[SevenNet-0 (machine-learned potential)] Hf3CaN (space group R-3m, no. 166): volume = 19.4 Å³/atom
[GGA-PBEsol] Pd4RuTi3 (space group P4/mmm, no. 123), neutral interstitial O atom (O_i), 32-atom host supercell, chemical potentials taken from the elemental phases: formation energy = -2.08 eV
[vdW-DF-cx] hcp Ru (space group P63/mmc), Cu substituting for Ru, under +1.6% of biaxial strain in the (0001) plane, 6.25% Cu: density of states within about 0.4 eV of the Fermi level = 0.942 states/eV per atom
[r²SCAN] Ga3Fe2 (0001) (space group P-3m1, no. 164), film 9.8 angstroms in thickness: surface energy = 1.78 J/m2
[HSE] BiZr (0 0 1) (space group P213, no. 198), film 5.8 angstroms in thickness: density of states within about 0.4 eV of the Fermi level = 0.510 states/eV per atom
[HISS] Ru2VMg (1 1 0) (space group P4/mmm, no. 123), film 6.3 angstroms in thickness (remark: doubtful): density of states within about 0.2 eV of the Fermi level = 0.541 states/eV per atom
[MACE-MPA-0 (machine-learned potential)] Al5Ga5CdO16 (space group Cm, no. 8), neutral O vacancy (VO) (site 1 of 12), 27-atom host supercell, chemical potentials taken from the elemental phases: formation energy = 4.35 eV
[r²SCAN+SOC] Cu4PtMg (space group F-43m, no. 216), neutral antisite Cu on the Mg sublattice (CuMg), supercell size: 24 atoms: density of states within about 0.4 eV of the Fermi level = 0.357 states/eV per atom